Simulation summary

We ran r2SCAN meta-GGA on CaPtAuGe2 [P4/nmm] and found that its 5d-projected electron count per Pt site in the occupied bands is 9.0, its Pt 5d-band center vs. E_F (occupied states) is -4.16 eV, its 5d-projected electron count per Au site in the occupied bands is 9.6, its Au 5d-band center vs. E_F (occupied states) is -5.04 eV, its 4s-projected electron count per Ge site in the occupied bands is 1.6 and its Ge 4s-band center vs. E_F (occupied states) is -9.00 eV.
When C12H8Cl3NO2S [P-1, #2] is calculated with r2SCAN+rVV10, the 2p-projected electron count per N site in the occupied bands is 4.0, the occupied N 2p band centre relative to the VBM is -4.71 eV, the 3p-projected electron count per S site in the occupied bands is 1.6, the occupied S 3p band centre relative to the VBM is -7.16 eV, the 3p-projected electron count per Cl site in the occupied bands is 5.0 and the occupied Cl 3p band centre relative to the VBM is -2.74 eV.